First-principles data

- Pb2PtI6 in P21/c: hybrid DFT (HSE06) theoretical energy gap 2.59 eV
- Cr2O4Pb in P2/c: r2SCAN+U largest atomic magnetic moment 2.43 μB, spontaneous magnetization 0.00 T, FM stabilisation energy against the most favourable competing order -18.4 meV per magnetic atom
- B2Na4O5 in Cmcm: DFT (r2SCAN) D_calc 2.42 g/cm3, cohesive energy Ec 5.03 eV/atom
- Cl8Fe3O2Tl3 in Fmm2: r2SCAN+U+rVV10 D_calc 4.47 g/cm3, energy relative to competing phases 69 meV/atom
- Al2PtSr in Cmcm: DFT-PBE atomic volume 22.5 Å^3/atom
- CsF4Ti in P4/mmm: hybrid DFT (HSE06) largest atomic magnetic moment 0.70 μB, spontaneous magnetization 0.00 T, FM stabilisation energy against the most favourable competing order -20 meV per magnetic atom
- AuS2Tl in Pmmm: r2SCAN+rVV10 net magnetic moment μ 0.00 μ_B/atom
- ErLi2Te4Y in R-3m: r2SCAN+rVV10 (remark: 4f levels left out) theoretical energy gap 1.27 eV
- LiSrBi in Pnma: HSEsol E_f -1.00 eV/atom
- Mg2CoO3 in Immm, gap: HSE06, wavelength: 400, thickness: 500: r2SCAN+U with independent particles and HSE06's gap, at long wavelengths n(0) (IPA) 1.83, long-wavelength birefringence in the independent-particle approximation 0.031
- KNbS3 in Cmc21: hybrid DFT (HSE06) atomic volume 28.8 Å^3/atom
- Ca2O6RuY in P21: DFT (r2SCAN) largest atomic magnetic moment 1.58 μB, spontaneous magnetization 0.00 T, FM stabilisation energy against the most favourable competing order -14 meV per magnetic atom
- CaH3N in Pmmn: GW (G₀W₀@r2SCAN) theoretical energy gap 5.74 eV
- AlH6KSr in F-43m: DFT (r2SCAN) net magnetic moment μ 0.00 μ_B/atom
- InRhO4H2 in R-3m: DFT (r2SCAN) net magnetic moment μ 0.00 μ_B/atom
- Mo2S2Sb in P21/m: DFT-PBE E_f -0.54 eV/atom
- AuMnZn in I4mm: DFT (r2SCAN) E_f -0.24 eV/atom
- Au2K2S4Sn in C222: DFT (r2SCAN) theoretical Eg (direct) 1.35 eV
- Cu2La4O4Se3 in I4/mmm: r2SCAN+rVV10 E_f -2.70 eV/atom
- B4Re5V3 in P1: DFT (r2SCAN) D_calc 14.12 g/cm3, energy relative to competing phases 17 meV/atom, cohesive energy Ec 6.89 eV/atom, density of states at the Fermi level 0.52 per eV per atom
- BeFH in P-4: r2SCAN+rVV10 atomic volume 9.6 Å^3/atom
- CoNiO3 in R3: hybrid DFT (HSE06) atomic volume 8.7 Å^3/atom
- Ga3KO5 in R32: DFT (r2SCAN) E_f -2.05 eV/atom
- EuH3Pt in Pm-3m: DFT (r2SCAN) atomic volume 10.9 Å^3/atom